Crystal; Symmetry; Case; Functional; Remark; Defect–dislocation binding energy, positive for attraction [eV]
iridium; Fm-3m, cubic; Ir-site Mg impurity at the 60° dislocation (b = 1/2⟨110⟩), b = 1/2⟨110⟩, line direction ⟨110⟩, slip plane (111), defect spacing of 8.1 Å along the line; r²SCAN on PBEsol geometries; this method missed its lab check in other metals; 0.70